{"formula": "tetragonal Pd5Ag2Te", "sg": "I4mm, tetragonal", "case": "Br_Te, substituted fraction x = 1/4", "xc": "HSE", "remark": "doubtful: it includes the strain energy of another functional's geometry", "substitution energy [eV]": 2.31}
{"formula": "tetragonal HfZrIr4Zn2", "sg": "P4/mmm, tetragonal", "case": "Sc_Zr, substituted fraction x = 1/4", "xc": "r²SCAN+SOC", "remark": "doubtful: it includes the strain energy of another functional's geometry", "substitution energy [eV]": -0.04}
{"formula": "orthorhombic Ca2MnNi3As4", "sg": "C222, orthorhombic", "case": "P_As (site 1 of 3), substituted fraction x = 1/12", "xc": "GGA-PBEsol", "substitution energy [eV]": -0.45}
{"formula": "hexagonal Ti3Ir2Ge3", "sg": "P-62m, hexagonal", "case": "Ga_Ge, substituted fraction x = 1/9", "xc": "BLYP", "remark": "doubtful: it includes the strain energy of another functional's geometry", "substitution energy [eV]": -0.13}